Within r²SCAN, Y4Mg (space group I4/mmm) is found to have a log moment slope with log volume of 0.46 and a hydrostatic bulk modulus of 40.6 GPa. Ag₂CrTe₄ (space group Imma) was studied in r²SCAN+rVV10, where its log moment slope with log volume equals 0.97 and its hydrostatic bulk modulus equals 55.0 GPa. Ta2Cr3Co (space group R-3m) was studied in r²SCAN, where its log moment slope with log volume equals 2.95 and its hydrostatic bulk modulus equals 232 GPa. Sc₃CuN (space group Cmcm) was studied in r²SCAN, where its log moment slope with log volume equals 0.30 and its hydrostatic bulk modulus equals 108 GPa. Within r²SCAN, V₅S₈ (space group P1̄) is found to have a log moment slope with log volume of 0.80 and a hydrostatic bulk modulus of 64.1 GPa. La₃Co₂Ni₇ (space group R3̄m) was studied in r²SCAN, where its log moment slope with log volume equals 1.61 and its hydrostatic bulk modulus equals 117 GPa. Within r²SCAN+U, BaSr7Mn3Ti5O24 (space group Cm) is found to have a log moment slope with log volume of 0.49 and a hydrostatic bulk modulus of 184 GPa. Within r²SCAN+rVV10, CuNb₄Te₂Se₆ (space group C2/m) is found to have a log moment slope with log volume of 6.17 and a hydrostatic bulk modulus of 40.5 GPa.